formula	space group	system	theory	remark	result
Zr4IrGa	I422	neutral missing Zr atom (VZr), 24-atom cell	PBEsol	-	electronic DOS in a window of about ±0.4 eV centered on the Fermi energy 1.082 states/eV per atom
MgCuAs	P3m1	neutral missing Cu atom (VCu) (7-fold site), 54-atom cell	HSE06	doubtful: the average over energy may be far from the value at the Fermi level itself, and can even change the other way	electronic DOS in a window of about ±0.4 eV centered on the Fermi energy 0.053 states/eV per atom
Nb4GaC2P	P-6m2	-	HSE06	-	electronic DOS in a window of about ±0.4 eV centered on the Fermi energy 0.308 states/eV per atom
ZrTa3C4	I4/mmm	neutral Zr-on-Ta antisite (site 2 of 2), 40-atom cell	PBEsol	-	electronic DOS in a window of about ±0.4 eV centered on the Fermi energy 0.286 states/eV per atom
pentaniobium trisilicide	Fmmm	Ge dopant on a Si site (GeSi) (9-fold site), 1 in 12	PBEsol	-	electronic DOS in a window of about ±0.4 eV centered on the Fermi energy 0.427 states/eV per atom
Ta2Ru3Pd3	Pmmm	-	r²SCAN+SOC	-	electronic DOS in a window of about ±0.4 eV centered on the Fermi energy 0.674 states/eV per atom
La3IrPt2	C2/m	-	rev-vdW-DF2	-	electronic DOS in a window of about ±0.4 eV centered on the Fermi energy 0.581 states/eV per atom
Ru2CoNi2Al3	R3m	-	TASK	-	electronic DOS in a window of about ±0.4 eV centered on the Fermi energy 0.530 states/eV per atom; DOS spin polarization near EF -49.77 %; largest atomic spin magnetic moment 2.280 Bohr magnetons
ScZn2Ga	P4/mmm	-	HSE12s	-	electronic DOS in a window of about ±0.4 eV centered on the Fermi energy 0.447 states/eV per atom; polycrystalline shear modulus in the Voigt-Reuss-Hill approximation 46.62 GPa; Young's modulus (Voigt–Reuss–Hill average) 116.8 GPa; elastic constant C11 117.4 GPa; elastic constant C12 77.02 GPa; elastic constant C13 49.63 GPa
Sc3BC3	P4/mmm	-	SOGGA	-	electronic DOS in a window of about ±0.4 eV centered on the Fermi energy 0.270 states/eV per atom
SrNiCuZn	R3m	Mn dopant on a Ni site (MnNi), 1 in 8	r²SCAN+rVV10	-	electronic DOS in a window of about ±0.4 eV centered on the Fermi energy 0.483 states/eV per atom; DOS spin polarization near EF -2.66 %; total spin moment ms of the cell 4.062 Bohr magnetons; largest atomic spin magnetic moment 3.986 Bohr magnetons
Sc6Ir5Pt	Cmmm	neutral Sc vacancy (next to 7 Ir, 1 Pt and 6 Sc), 36-atom cell	PBEsol	-	electronic DOS in a window of about ±0.4 eV centered on the Fermi energy 0.330 states/eV per atom
Zr2Ir2NiCuAl2	P-4m2	neutral Ni on the Al site (NiAl), 32-atom cell	r2SCAN	-	electronic DOS in a window of about ±0.4 eV centered on the Fermi energy 0.635 states/eV per atom
Cu3In2	P-3m1	neutral missing Cu atom (VCu) (11-fold site), 45-atom cell	r2SCAN	-	electronic DOS in a window of about ±0.4 eV centered on the Fermi energy 0.223 states/eV per atom
HfNb5C3N3	P3m1	Pb dopant on a Hf site (PbHf), 1 in 4	N12	-	electronic DOS in a window of about ±0.4 eV centered on the Fermi energy 0.349 states/eV per atom
TiAu2	I4/mmm	-	LDA	-	electronic DOS in a window of about ±0.4 eV centered on the Fermi energy 0.796 states/eV per atom; largest atomic spin magnetic moment 0.000 Bohr magnetons
Mg5ZnGa6	Immm	In substituting for Mg (site 1 of 3), 1 in 15	HSE06	-	electronic DOS in a window of about ±0.4 eV centered on the Fermi energy 0.316 states/eV per atom
Hf4NbC2N3	Cm	Cl substituting for C (site 1 of 2), 1 in 6	PBEsol	-	electronic DOS in a window of about ±0.4 eV centered on the Fermi energy 0.333 states/eV per atom
LaRh2Zn3	P6/mmm	Pt substituting for Rh, 1 in 12	HSE06	-	electronic DOS in a window of about ±0.4 eV centered on the Fermi energy 0.386 states/eV per atom
NiAuSn4	P2_1/c	-	HSE06	-	electronic DOS in a window of about ±0.4 eV centered on the Fermi energy 0.349 states/eV per atom
CaMg26Sc18Ru9	P4/mmm	-	HSE06	-	electronic DOS in a window of about ±0.4 eV centered on the Fermi energy 0.344 states/eV per atom
Bi3Se3O	P6_3/m	-	PBEsol	doubtful	electronic DOS in a window of about ±0.4 eV centered on the Fermi energy 0.324 states/eV per atom
BaNi2Al9	P6/mmm	Cu dopant on a Ni site (CuNi), 1 in 4	r2SCAN	-	electronic DOS in a window of about ±0.4 eV centered on the Fermi energy 0.349 states/eV per atom
NbRu3Si2	P4/mmm	Mo dopant on a Nb site (MoNb), 1 in 4	SOGGA	-	electronic DOS in a window of about ±0.4 eV centered on the Fermi energy 0.566 states/eV per atom
LaYNi4Ga2	P-6m2	neutral Ga self-interstitial (Ga(i)), 32-atom cell	r2SCAN	-	electronic DOS in a window of about ±0.4 eV centered on the Fermi energy 0.633 states/eV per atom
W2Fe3P	P6_3/mmc	neutral Fe on the P site (FeP), 36-atom cell	r2SCAN	-	electronic DOS in a window of about ±0.4 eV centered on the Fermi energy 0.682 states/eV per atom; DOS spin polarization near EF -6.31 %; total spin moment ms of the cell 46.61 Bohr magnetons; largest atomic spin magnetic moment 2.623 Bohr magnetons
dinickel germanide	P6_3/mmc	Mn dopant on a Ge site (MnGe), 8.33% Mn	r2SCAN	-	electronic DOS in a window of about ±0.4 eV centered on the Fermi energy 0.547 states/eV per atom; DOS spin polarization near EF -3.91 %; total spin moment ms of the cell 5.472 Bohr magnetons; largest atomic spin magnetic moment 3.844 Bohr magnetons
Pd5In	R32	neutral B at an interstitial site (B(i)), 24-atom cell	rev-vdW-DF2	-	electronic DOS in a window of about ±0.4 eV centered on the Fermi energy 0.651 states/eV per atom
Fe3Ge	Fm-3m	Cu substituting for Fe (next to 8 Fe), 1 in 24	PBEsol	-	electronic DOS in a window of about ±0.4 eV centered on the Fermi energy 0.866 states/eV per atom; DOS spin polarization near EF -8.70 %; total spin moment ms of the cell 38.88 Bohr magnetons; largest atomic spin magnetic moment 2.584 Bohr magnetons
PdAg2GaF6	P-1	neutral Pd on the Ag site (PdAg), 30-atom cell	rev-vdW-DF2	doubtful: the average over energy may be far from the value at the Fermi level itself, and can even change the other way	electronic DOS in a window of about ±0.4 eV centered on the Fermi energy 0.444 states/eV per atom
Fe6Co3Pt4Ni3	Cmmm	-	HSE06	-	electronic DOS in a window of about ±0.4 eV centered on the Fermi energy 0.238 states/eV per atom; DOS spin polarization near EF -36.05 %; largest atomic spin magnetic moment 3.454 Bohr magnetons
Au2Pd3Sn2	C2/m	Cd dopant on an Au site (CdAu), 1 in 8	r²SCAN+SOC	-	electronic DOS in a window of about ±0.4 eV centered on the Fermi energy 0.351 states/eV per atom